With RPBE on r2SCAN geometries, we obtain for interstitial Ta in ZrC [Fm-3m] (remark: not checked against measurements) a solution energy of Ta relative to bulk Ta of 8.26 eV. With RPBE on r2SCAN geometries, we obtain for Rh at the Ru position (Rh_Ru) in cubic RuAl [Pm-3m] (remark: not checked against measurements) a Rh impurity formation energy, referenced to bulk Rh and bulk Ru of -1.00 eV. Calculations on interstitially incorporated Ba in amorphous Si2N2O (charge state 0, ground-state site in each structural model, averaged over models) with HSE06 on r2SCAN geometries (remark: not checked against measurements; a learned potential made the glass; the guest binds to a flaw of the glass in some cells) yield a solution energy relative to a free Ba atom of -3.41 eV. Calculations on Os at the Ta position (Os_Ta) in trigonal Ta2N [P-31m] (element-rich limits at μ_i = μ_i(pure element) or where a vacancy formation energy reaches zero, other compounds neglected) with RPBE on r2SCAN geometries (remark: not checked against measurements) yield an Os impurity formation energy in the Ta-rich limit, referenced to bulk Os of 2.75 eV and an Os impurity formation energy in the N-rich limit, referenced to bulk Os of 1.57 eV. With optB86b-vdW on r2SCAN geometries, we obtain for Au on Si's site in RuSi [Pm-3m] (rich limits set by the pure elements or spontaneous vacancies, ignoring other compounds) (remark: not checked against measurements; may not be converged with the cell's size) an Au impurity formation energy in the Ru-rich limit, referenced to bulk Au of 1.96 eV and an Au impurity formation energy in the Si-rich limit, referenced to bulk Au of 2.57 eV. With HSE06 on r2SCAN geometries, we obtain for Si-rich a-SiN:H (13% H) containing one added Ag atom (charge state +2, E_F at midgap, averaged over the lowest-energy site of each cell) (remark: not checked against measurements; the glass is a bond-switching model; charge or spin leaves the guest in some cells) a solution energy relative to a free Ag atom of 1.13 eV. Calculations on Fe on V's site in VN [P-6m2] (rich limits set by the pure elements or spontaneous vacancies, ignoring other compounds) with PBEsol on r2SCAN geometries (remark: not checked against measurements) yield a Fe impurity formation energy in the V-rich limit, referenced to bulk Fe of 2.78 eV and a Fe impurity formation energy in the N-rich limit, referenced to bulk Fe of 0.02 eV. With optB86b-vdW on r2SCAN geometries, we obtain for Pd at the Ir position (Pd_Ir) in tetragonal IrO2 [P4_2/mnm] (element-rich limits at μ_i = μ_i(pure element) or where a vacancy formation energy reaches zero, other compounds neglected) (remark: not checked against measurements) a Pd impurity formation energy in the Ir-rich limit, referenced to bulk Pd of 1.35 eV and a Pd impurity formation energy in the O-rich limit, referenced to bulk Pd of -1.49 eV. With DD-PBE0 on r2SCAN geometries, we obtain for interstitially incorporated Mo in amorphous Hf2Si2O5N2 (charge state +5, E_F at midgap, averaged over the lowest-energy site of each cell) (remark: not checked against measurements; a learned potential made the glass) a solution energy relative to a free Mo atom of -0.81 eV. Calculations on In on Mo's site in Mo3Si [Pm-3n] (rich limits set by the pure elements or spontaneous vacancies, ignoring other compounds) with optB86b-vdW on r2SCAN geometries (remark: not checked against measurements) yield an In impurity formation energy in the Mo-rich limit, referenced to bulk In of 3.28 eV and an In impurity formation energy in the Si-rich limit, referenced to bulk In of 2.87 eV. With PBE0-D3(BJ) on r2SCAN+rVV10 geometries, we obtain for one triplet O2 molecule in amorphous ZrSiO4 (at one cell's lowest site, centred 2.42 Å from the nearest atom of the undisturbed glass, closest contact O to O 2.60 Å) (remark: not checked against measurements; a learned potential made the glass; the search can miss sites where the gas takes an electron or reacts) a solution energy (relative to the free gas, negative if bound) of 0.19 eV. Calculations on a C interstitial defect (C_i) in hexagonal HfB2 [P6/mmm] (energetically favored site, carbon surrounded by 2 B, supplied by CH4 decomposition giving off H2) with RPBE on rescaled r2SCAN geometries (remark: not checked against measurements) yield a heat of solution without zero-point correction of 6.46 eV and an impurity solution energy after r2SCAN zero-point correction of 5.97 eV. Calculations on Na at the Pt position (Na_Pt) in cubic PtAl2 [Fm-3m] (element-rich limits at μ_i = μ_i(pure element) or where a vacancy formation energy reaches zero, other compounds neglected) with r2SCAN meta-GGA (remark: not checked against measurements) yield a Na impurity formation energy in the Pt-rich limit, referenced to bulk Na of 4.63 eV and a Na impurity formation energy in the Al-rich limit, referenced to bulk Na of 1.73 eV. Calculations on interstitially incorporated W in amorphous Zr2Al2O7 (charge state +4, E_F at midgap, averaged over the lowest-energy site of each cell) with DD-PBE0 on r2SCAN geometries (remark: not checked against measurements; a learned potential made the glass) yield a solution energy relative to a free W atom of -6.86 eV. Calculations on one N2 molecule in Na2Si2O5 glass (most favorable site in one cell, center to nearest glass atom 2.92 Å before insertion, shortest contact after insertion 2.46 Å for N–Na) with r2SCAN on r2SCAN+rVV10 geometries (remark: not checked against measurements; a learned potential made the glass; bonds of the glass change) yield a solution energy (relative to the free gas, negative if bound) of -0.10 eV. With optB86b-vdW on r2SCAN geometries, we obtain for Ni at the Ti position (Ni_Ti) in orthorhombic TiSi2 [Cmcm] (remark: not checked against measurements) a Ni impurity formation energy, referenced to bulk Ni and bulk Ti of 2.40 eV. Calculations on F at a vacancy trap on the Zr sublattice of hexagonal ZrB2 [P6/mmm] (F coordinated by 1 B, vacancy formation energy included, F referenced to F2 gas and removed Zr to elemental Zr) with PBEsol on rescaled r2SCAN geometries (remark: not checked against measurements) yield a heat of solution without zero-point correction of 5.30 eV and an impurity solution energy after r2SCAN zero-point correction of 5.34 eV. Calculations on interstitially incorporated Ru in amorphous ZrSiO4 (charge state +3, E_F at midgap, averaged over the lowest-energy site of each cell) with r2SCAN+rVV10 on r2SCAN geometries (remark: not checked against measurements; a learned potential made the glass) yield a solution energy relative to bulk Ru of 3.14 eV and a solution energy relative to a free Ru atom of -3.53 eV. Calculations on Br at a vacancy trap on the Al sublattice of cubic CoAl [Pm-3m] (Br coordinated by 8 Co and 6 Al, vacancy formation energy included, Br from HBr releasing H2, removed Al referenced to elemental Al) with RPBE on rescaled r2SCAN geometries (remark: not checked against measurements; run without spin, though r2SCAN would give the crystal moments) yield a heat of solution without zero-point correction of 5.99 eV and an impurity solution energy after r2SCAN zero-point correction of 5.99 eV. Calculations on Na at the Ti position (Na_Ti) in hexagonal Ti2AlN [P6_3/mmc] with RPBE on r2SCAN geometries (remark: not checked against measurements) yield a Na impurity formation energy, referenced to bulk Na and bulk Ti of 3.32 eV. Calculations on interstitially incorporated Ru in amorphous La2Hf2O7 (charge state +2, E_F at midgap, averaged over the lowest-energy site of each cell) with HSE06 on r2SCAN geometries (remark: not checked against measurements; a learned potential made the glass; the glass settled further in some cells) yield a solution energy relative to a free Ru atom of -3.28 eV. With RPBE on r2SCAN geometries, we obtain for a Sn interstitial defect (Sn_i) in hexagonal TaN [P-6m2] (remark: not checked against measurements; it pushes an atom of N off its site) a solution energy of Sn relative to bulk Sn of 14.15 eV. With r2SCAN+rVV10 on rescaled r2SCAN geometries, we obtain for O at a vacancy trap on the Nb sublattice of trigonal Nb2N [P-31m] (O adjacent to 5 Nb and 2 N, including the cost of creating the Nb vacancy, relative to gas-phase O2 and pure niobium) (remark: not checked against measurements) a heat of solution without zero-point correction of -0.92 eV and an impurity solution energy after r2SCAN zero-point correction of -0.88 eV. With PBEsol on r2SCAN geometries, we obtain for Bi on Al's site in TiAl3 [I4/mmm] (the lowest of the inequivalent sites) (remark: not checked against measurements) a Bi impurity formation energy, referenced to bulk Bi and bulk Al of 1.11 eV. Calculations on interstitially incorporated Zr in amorphous Ni50Ta50 (starting positions at the largest voids, after relaxation, mean over sites) with PBEsol on r2SCAN geometries (remark: not checked against measurements; a learned potential made the glass) yield a solution energy relative to bulk Zr of 0.62 eV and a solution energy at the saddle point of the lowest-barrier hop, relative to bulk Zr of 2.30 eV. Calculations on Ge at the N position (Ge_N) in orthorhombic MoN [Pnma] with r2SCAN meta-GGA (remark: not checked against measurements; the perfect host can distort, which makes this less sure) yield a dissolution energy of Ge with bulk Ge and N2 as reference states of 5.29 eV. Calculations on Al at the Ir position (Al_Ir) in orthorhombic IrSi [Pnma] (element-rich limits at μ_i = μ_i(pure element) or where a vacancy formation energy reaches zero, other compounds neglected) with optB86b-vdW on r2SCAN geometries (remark: not checked against measurements) yield an Al impurity formation energy in the Ir-rich limit, referenced to bulk Al of 0.27 eV and an Al impurity formation energy in the Si-rich limit, referenced to bulk Al of -1.03 eV. Calculations on Zn at the Os position (Zn_Os) in cubic OsAl [Pm-3m] with RPBE on r2SCAN geometries (remark: not checked against measurements) yield a Zn impurity formation energy, referenced to bulk Zn and bulk Os of 0.38 eV. Calculations on Ga at the Si position (Ga_Si) in cubic NiSi2 [Fm-3m] with optB86b-vdW on r2SCAN geometries (remark: not checked against measurements) yield a Ga impurity formation energy, referenced to bulk Ga and bulk Si of -0.23 eV. With r2SCAN meta-GGA, we obtain for interstitially incorporated Ag in amorphous ZrSiO4 (charge state -1, E_F at midgap, averaged over the lowest-energy site of each cell) (remark: not checked against measurements; a learned potential made the glass) a solution energy relative to bulk Ag of 3.43 eV and a solution energy relative to a free Ag atom of 0.56 eV. With HSE06 on r2SCAN geometries, we obtain for interstitially incorporated Zr in amorphous HfO2 (charge state +3, E_F at midgap, averaged over the lowest-energy site of each cell) (remark: not checked against measurements; a learned potential made the glass; charge or spin leaves the guest in some cells) a solution energy relative to a free Zr atom of -9.04 eV. With HSE06 on r2SCAN geometries, we obtain for interstitially incorporated Ni in amorphous MgSiO3 (charge state -1, E_F at midgap, averaged over the lowest-energy site of each cell) (remark: not checked against measurements; a learned potential made the glass) a solution energy relative to a free Ni atom of -0.14 eV.